Calculated properties

* surface reaction BH2F_ads → BHF_ads + H_ads on single-crystal Rh(100): harmonic transition-state theory on RPBE//rev-vdW-DF2 (remark: no saddle, as the path falls straight to the products; further bonds break past the saddle) decadic logarithm of the forward rate coefficient in s⁻¹ at 200 °C 12.1, decadic logarithm of the forward rate coefficient in s⁻¹ at 300 °C 12.1, decadic logarithm of the forward rate coefficient in s⁻¹ at 400 °C 12.1, log10 of the reverse rate constant in s⁻¹ at 300 °C, per site at unit coverages 4.8, log₁₀ of the surface reaction probability per collision from the gas phase at 300 °C -1.9
* NH3* dissociation to NH2* and H* on the Ir(211) surface with 1.6 preadsorbed EtCp ligands per nm², slab area 1.82 × 10⁻¹⁴ cm² per cell: harmonic transition-state theory on r2SCAN+rVV10//rev-vdW-DF2 (remark: the same calculation in rev-vdW-DF2 missed its lab check on clean surfaces' barriers) decadic logarithm of the forward rate coefficient in s⁻¹ at 200 °C 4.9, decadic logarithm of the forward rate coefficient in s⁻¹ at 300 °C 6.3, decadic logarithm of the forward rate coefficient in s⁻¹ at 400 °C 7.3, log10 of the reverse rate constant in s⁻¹ at 300 °C, per site at unit coverages -1.5
* HCOOH(ad) → COOH(ad) + H(ad) on Cp/Ru(10-15) (Cp precoverage 1.8 × 10¹⁴ cm⁻²), slab area 1.69 × 10⁻¹⁴ cm² per cell: harmonic transition-state theory on rev-vdW-DF2 (remark: this method missed its lab check on clean surfaces' barriers; no saddle, as the path falls straight to the products) decadic logarithm of the forward rate coefficient in s⁻¹ at 200 °C 13.0, decadic logarithm of the forward rate coefficient in s⁻¹ at 300 °C 13.1, decadic logarithm of the forward rate coefficient in s⁻¹ at 400 °C 13.1, log10 of the reverse rate constant in s⁻¹ at 300 °C, per site at unit coverages 4.6
* surface reaction Al(CH3)3(ads) → Al(CH3)2(ads) + CH3(ads) on (CH3)3CN-covered Mo(321) (3.0 (CH3)3CN per nm²), slab area 1.67 × 10⁻¹⁴ cm² per cell: harmonic transition-state theory on RPBE//rev-vdW-DF2 (remark: it may split as it lands; the layer has a lower arrangement that the search missed; the layer rearranges into a higher form than its reference, and a lower one may exist; the search may have missed a lower arrangement of the layer; may be too fast, as any rise to the separated fragments isn't counted; the reactant is unbound in this method, so this means little) decadic logarithm of the forward rate coefficient in s⁻¹ at 200 °C 3.2, decadic logarithm of the forward rate coefficient in s⁻¹ at 300 °C 4.9, decadic logarithm of the forward rate coefficient in s⁻¹ at 400 °C 6.1